First-principles data

rev-vdW-DF2 run on MoI4 on Si-terminated Mo3Si(110) with 3.7 preadsorbed N(CH3)2 per nm², 1.35 nm² cell (remark: this method missed its lab check on clean surfaces; the layer rearranges into a higher form than its reference, and a lower one may exist; it may split as it lands; the search may have missed a lower arrangement of the layer) finished: change in adsorption energy relative to the clean surface (positive = weaker binding) = 2.29 eV
r2SCAN+rVV10 run on a 3-atom Sn cluster on monolayer 1T-SnS2, lowest heaped or upright form finished: smallest Sn-Sn separation within the cluster = 2.75 angstrom, minimum distance to surface S atoms = 2.66 angstrom, qB(cluster) = 0.91 e, cluster-projected net spin moment, Hirshfeld scheme = 0.0 Bohr magnetons, cluster–support adhesion energy, E_adh (gas-phase cluster fixed in the adsorbed geometry as reference, positive for binding) = 1.52 eV
transition-state theory on PBEsol with r2SCAN+rVV10's prefactor run on a single Bi adatom at a B step (with a triangular microfacet) of Au(111) (remark: the same calculation in r2SCAN+rVV10 missed its lab check on barriers) finished: hop frequency per pathway on the terrace at 25 °C = 2.3e+10 s⁻¹, hop frequency per pathway on the terrace at 100 °C = 5.5e+10 s⁻¹
DFT-r2SCAN run on amorphous In-Ga-O with In:Ga = 2:1, In atom (bonded to 5 O and 1 H; to 5 O without the defect; 2.29 Å from the defect) at interstitial H (charge -1; as H on metal; nearest metals In at 1.9 Å, In at 2.3 Å, Ga at 3.0 Å, Ga at 3.1 Å and In at 3.2 Å) (remark: such values missed their lab check, which had only other elements; a learned potential made the glass; usually not the lowest form at this charge) finished: C_Q (e²qQ/h) of ¹¹⁵In = -337 MHz, EFG asymmetry parameter η = 0.70
ωB97X-D3(BJ) run on gas-phase protonolysis TS for RhCl(CO)2 + CH3CH2OH → Rh(CH3CH2O)(CO)2 + HCl, singlet path finished: forming H–Cl bond length = 1.53 angstrom, Mayer bond order of the forming H-Cl bond = 0.57
DFT (LDA) run on Ni at the Σ3 (111)[1-10] symmetric tilt grain boundary (coherent twin) in fcc Rh, substituting for Rh, 1.33 solute atoms per nm² (remark: the functionals differ on the solute's moment) finished: magnetic moment of the Ni impurity = 0.00 Bohr magnetons
r2SCAN ΔSCF on r2SCAN+rVV10 geometries run on hydroxylated anatase TiO2(001) surface (4.7 terminal OH/nm²), surface Ti atom (bonded to 6 O; 1.4 Å below the adsorbate-free surface's top heavy atom) beside intact adsorbed Si(nPr)(OMe)3, coverage 0.78 per nm² (remark: its lab check passed, but had no case like this; the real surface's full reconstruction is left out; less sure for a transition metal in a compound) finished: ΔBE(Ti 2p3/2) vs. the substrate peak = -0.18 eV, initial-state term of ΔEB(Ti 2p3/2) relative to the substrate line = -0.46 eV, Ti 2p3/2 core-level shift from the substrate line (final-state part only) = 0.28 eV
HSE06 on r2SCAN+rVV10 geometries run on tin-doped HfO2 in the polar Pca2_1 phase, Sn on 6.25% of cation sites, (001) film at 0% biaxial strain, one quasi-random Hf30Sn2O64 cell, uniform polarization reversal with the polar and spacer layers swapping roles (remark: not checked against measurements) finished: switching barrier Eb = 75.7 meV per formula unit